We ran PBE on ordered Sn₁.₅Ge₁.₅P₄ (R3) and found that its formation energy is 0.19 eV per atom.

When Ti₅VC₄ (P-3m1) is calculated with PBEsol, the formation energy is -0.70 eV per atom.